Computed values

Crystal	System	Theory	Remark	Result
surface-hydroxylated m-HfO₂(1̄11) (2.3 OH_t and 2.3 OH_br per nm²)	P atom (in C4H10O3P; bonded to 3 O and C) of reacted BuPO3H2 (split into C4H10O3P (on Hf) and H (on O)), θ = 0.76 nm⁻²	r2SCAN ΔSCF on r2SCAN+rVV10 geometries	not checked against measurements; other products may be lower	core-level P 2p3/2 binding-energy shift (relative to P bonded to 3 O and C in gaseous BuPO3H2) -0.89 eV; initial-state part of the P 2p3/2 shift (relative to P bonded to 3 O and C in gaseous BuPO3H2) 0.48 eV; final-state (screening) part of the P 2p3/2 shift (relative to P bonded to 3 O and C in gaseous BuPO3H2) -1.37 eV
amorphous mixed oxide of indium, gallium and zinc in the atomic proportions 5:1:3	O atom (of a hydroxyl; neighbours Zn at 2.09 Å (which has 4 O), Zn at 2.10 Å (4 O), In at 2.21 Å (5 O); H at 0.983 Å; 0.98 Å from the defect) at an O vacancy holding two H (charge +2; as one H on metal and a hydroxyl; the missing O was bonded to 3 In and 1 Ga; nearest metals Ga at 1.8 Å, In at 2.3 Å, In at 2.3 Å, In at 2.3 Å and In at 3.5 Å)	r2SCAN ΔSCF	a learned potential made the glass; without the cell's charged background, about 0.2 eV higher per unit of positive charge	core-level O 1s binding-energy shift (relative to its element's mean in the defect-free film) 1.59 eV